First-principles data

dehydrated amorphous SiO$_{2}$ with strained, exposed Si sites and 1.4 free OH/nm², O atom (bonded to C, and to Si of the surface) of intact adsorbed benzaldehyde, coverage 0.69 per nm² by r2SCAN on r2SCAN+rVV10 geometries (remark: one small patch, and a learned potential made the glass; the surface is metastable, as it has a lower form; at best metastable, as a reacted form is lower) -> ground-state q$_{Bader}$(O) -1.28 e, Bader charge on O in the core-hole state, including the charge of the hole -0.77 e, Bader electrons gained by the adsorbate upon core-hole creation (overestimates the charge transfer) 0.16
amorphous HfO$_{2}$ bearing 6.7 OH groups per square nanometer, O atom (bonded to Mo; accepting an H bond from O) of intact adsorbed MoO2Cl2, coverage 0.84 per nm² by r2SCAN on r2SCAN+rVV10 geometries (remark: one small patch, and a learned potential made the glass) -> ground-state q$_{Bader}$(O) -0.80 e